Within HISS, F on O's site next to a vacancy of Ga in β-Ga2O3 (space group C2/m) (on the Ga site with 4 O neighbours at a mean 1.84 Å and the O site with 3 Ga neighbours at a mean 1.91 Å, net spin 3 μB at charge +1 and 2 μB at charge 0, in a metastable form at charge 0) (remark: the spin is unsure; the host also self-traps holes; such values missed their lab check) is found to have a vertical photoluminescence energy for hole capture at charge 0 of 0.30 eV and an E_opt (vertical), hole photoionization to the valence band from charge +1 of 3.26 eV. The Ru_Ti defect in rutile TiO2 (spin-polarized, total moment 3 μB at charge state +1 and 2 μB at charge state 0, not the lowest-energy structure but a metastable one at charge state +1) was studied in DD-r2SCAN (remark: depends on the cell's size; such values missed their lab check), where its vertical transition energy for radiative electron capture, initial charge state +1 equals 0.93 eV and its vertical absorption energy for exciting an electron from the defect at charge 0 to the conduction band equals 2.59 eV.